Within optB88-vdW, PbSiP2 (space group P3m1) (-4.5% biaxial strain in the (0001) plane) is found to have a N(E) within ~0.2 eV of E_F of 0.175 states/eV per atom, a mean Fermi speed of 3.235 10⁵ m/s, a ΔE vs. the undeformed cell of 45.55 meV/atom and an average of the two in-plane principal stresses (tension taken as positive) of -6.151 GPa.
Within LDA, V₂CAs₂ (space group R-3m, rhombohedral) is found to have a N(E) within ~0.2 eV of E_F of 0.688 states/eV per atom.
Within GGA-PBEsol, SmAsSe (space group P4/nmm, tetragonal) (-3.6% biaxial strain in (001), no Poisson relaxation) is found to have a N(E) within ~0.2 eV of E_F of 2.720 states/eV per atom, a spin polarisation in the vicinity of the Fermi level of 91.16 %, a largest single-site spin moment (m_max) of 5.162 μ_B, a ΔE vs. the undeformed cell of 38.12 meV/atom and an average of the two in-plane principal stresses (tension taken as positive) of -8.180 GPa.
Within GGA-PBEsol, CaFeSi₂ (space group Cmcm, orthorhombic) (under an applied pressure of 7.5 GPa) is found to have a N(E) within ~0.2 eV of E_F of 0.745 states/eV per atom and a largest single-site spin moment (m_max) of 0.187 μ_B.
Ag₄Au₄Al (space group Cm, monoclinic) (+2% biaxial strain in (001), no Poisson relaxation) was studied in GGA-PBEsol, where its N(E) within ~0.2 eV of E_F equals 0.304 states/eV per atom, its ΔE vs. the undeformed cell equals 11.38 meV/atom and its average of the two in-plane principal stresses (tension taken as positive) equals 5.184 GPa.
Within r²SCAN, Pt₅AgSe (space group P4/mmm, tetragonal) is found to have a N(E) within ~0.2 eV of E_F of 0.520 states/eV per atom.
AuAg₆ (space group R-3m, rhombohedral) (under an applied pressure of 5 GPa) was studied in OFR2, where its N(E) within ~0.2 eV of E_F equals 0.268 states/eV per atom.
Within GGA-PBEsol, YAu₄Ag₂ (space group I4/mmm, tetragonal) is found to have a N(E) within ~0.2 eV of E_F of 0.536 states/eV per atom.
TiNbNi₂Zn₂ (space group P-3m1, trigonal) was studied in r²SCAN, where its N(E) within ~0.2 eV of E_F equals 0.456 states/eV per atom.
B2 ZnO was studied in r²SCAN, where its N(E) within ~0.2 eV of E_F equals 0.064 states/eV per atom.
Fe7Ge (space group Fm-3m) (on the lattice of Ni7Ge) was studied in r²SCAN, where its N(E) within ~0.2 eV of E_F equals 0.640 states/eV per atom, its spin polarisation in the vicinity of the Fermi level equals -48.29 % and its largest single-site spin moment (m_max) equals 2.767 μ_B.
VHfCN (space group R3m) (+0.75% uniaxial strain along [1-100]) was studied in r²SCAN, where its N(E) within ~0.2 eV of E_F equals 0.447 states/eV per atom, its mean Fermi speed equals 4.031 10⁵ m/s, its ΔE vs. the undeformed cell equals 0.823 meV/atom and its uniaxial stress (tension positive) equals 3.424 GPa.
Within HSE, Hf₂Ni₂Au (space group P4/mbm, tetragonal) (-1% (100) biaxial strain) is found to have a N(E) within ~0.2 eV of E_F of 0.333 states/eV per atom, a ΔE vs. the undeformed cell of 3.255 meV/atom and an average of the two in-plane principal stresses (tension taken as positive) of -3.366 GPa.
Sb₂Te₃ (space group R-3m, rhombohedral) (+1.5% (10-10) biaxial strain) was studied in rev-vdW-DF2, where its N(E) within ~0.2 eV of E_F equals 0.260 states/eV per atom, its ΔE vs. the undeformed cell equals 2.273 meV/atom and its average of the two in-plane principal stresses (tension taken as positive) equals 0.836 GPa.
HfZrVS₆ (space group P312, trigonal) was studied in r²SCAN+D3(BJ) (remark: doubtful), where its N(E) within ~0.2 eV of E_F equals 0.507 states/eV per atom.
zinc-blende SnGe was studied in r²SCAN, where its N(E) within ~0.2 eV of E_F equals 0.014 states/eV per atom, its shear modulus (VRH average) equals 36.18 GPa, its VRH-averaged elastic modulus E equals 88.90 GPa, its E − E(P21) equals -125.9 meV/atom, its ν_VRH equals 0.229 and its empirical-model Hv equals 5.463 GPa.
Within rev-vdW-DF2, NbMoWSSe5 (space group Cm) (+3.6% biaxial strain in the (001) plane, other dimensions held) is found to have a N(E) within ~0.2 eV of E_F of 0.352 states/eV per atom, a ΔE vs. the undeformed cell of 32.12 meV/atom and an average of the two in-plane principal stresses (tension taken as positive) of 6.739 GPa.
DyCu2Si2 (space group I4/mmm) was studied in LDA (remark: doubtful: the cells may be in different spin or electronic states, so their differences needn't come from the stated change), where its N(E) within ~0.2 eV of E_F equals 3.336 states/eV per atom and its spin polarisation in the vicinity of the Fermi level equals -92.24 %.
Hf₅Pd (space group Cmmm, orthorhombic) (+0.5% uniaxial deformation along [100]) was studied in GGA-PBEsol, where its N(E) within ~0.2 eV of E_F equals 1.186 states/eV per atom, its ΔE vs. the undeformed cell equals 0.141 meV/atom and its uniaxial stress (tension positive) equals 0.512 GPa.
Within LDA (VWN), LaNi₂AsN (space group Cmcm, orthorhombic) ([001], [010] shear strain component = +1.5%) is found to have a N(E) within ~0.2 eV of E_F of 0.707 states/eV per atom.
Within GGA-PBEsol, Ti₂InTe₄ (space group P2/m, monoclinic) (fixed Zr₂InTe₄ cell) is found to have a N(E) within ~0.2 eV of E_F of 0.753 states/eV per atom, a shear modulus (VRH average) of 15.05 GPa, a VRH-averaged elastic modulus E of 36.26 GPa, a ν_VRH of 0.205, a polycrystalline longitudinal sound velocity of 2.744 km/s and a polycrystalline transverse sound velocity of 1.671 km/s.
NiWSb₂ (space group P6₃/mmc, hexagonal) was studied in HSE12s, where its N(E) within ~0.2 eV of E_F equals 0.260 states/eV per atom, its shear modulus (VRH average) equals 72.28 GPa, its VRH-averaged elastic modulus E equals 186.6 GPa, its elastic stiffness coefficient c11 equals 208.5 GPa, its elastic stiffness coefficient c12 equals 97.87 GPa and its elastic stiffness coefficient c13 equals 126.7 GPa.
Within optB88-vdW, VGe₂ (space group Fddd, orthorhombic) is found to have a N(E) within ~0.2 eV of E_F of 0.779 states/eV per atom.
Within LDA, ZrSeTe (space group C2/m) is found to have a N(E) within ~0.2 eV of E_F of 0.162 states/eV per atom.